formula & case & method & final PKA distance d$_{final}$ from its starting site [angstrom] \\
\hline
IGZO & PKA on the O sublattice, layered Ga/Zn-ordered structure (b < a < c), PKA bonded to 2 Ga and 2 Zn, 182-atom supercell at 0 K, recoil along [1 -0.3 -0.75], 42° from aiming at a bonded neighbour, passing 0.3 Å from the O atom 2.6 Å ahead, one trajectory after a 24.8 eV recoil & r2SCAN molecular dynamics & 0.1 \\